Calculated properties

crystal  space group  case  method  result
CoSi15N32  R-3  -  r²SCAN  volume 7 Å³/atom
Ti2PbSrO6  Amm2  neutral oxygen vacancy (V_O)  r²SCAN+U  net moment change per monovacancy (ΔM_vac) 0.00 μ_B
FeB-type YCu  Pnma  -  r²SCAN  magnetization M 0.0 Bohr magnetons per atom
NiLaCa  Cmcm  -  r²SCAN  crystallographic density D_x 4.46 g/cm^3; E_compound − E_competing phases 1 meV atom⁻¹; E_coh 3.73 eV atom⁻¹; DOS at the Fermi level 0.85 per eV per atom
Ti3MgN4  C2/m  -  r²SCAN  modulus of elasticity in shear 199 GPa; Young's modulus 476 GPa
MgSrO2  Pnma  -  r²SCAN  volume 13 Å³/atom
Nb3As  P4_2/n  -  r²SCAN, with faces that a learned potential relaxed and DFT didn't  energy of formation of a 5 nm nanocrystal based on surface slabs optimised with an ML potential instead of DFT -0.190 eV atom⁻¹
cesium hexafluorohafnate  P-3m1  -  r²SCAN  crystallographic density D_x 5.28 g/cm^3; E_compound − E_competing phases -43 meV atom⁻¹; E_coh 5.16 eV atom⁻¹
wurtzite lithium bromide  P6_3mc  -  HSE06+D3  magnetization M 0.0 Bohr magnetons per atom
Cd2MgSe3  Cmc2_1  -  r²SCAN+rVV10  K_0 53 GPa
LaIr2Si2  I4/mmm  (104) surface  r²SCAN  surface energy per unit area 1.6 J/m2
brownmillerite Sr2In2O5  Ima2  Pd on In's site  the study of a defect (r²SCAN, along one configuration coordinate)  full width at half height of the defect luminescence band at room temperature 0.57 eV; defect Huang-Rhys factor S 19.2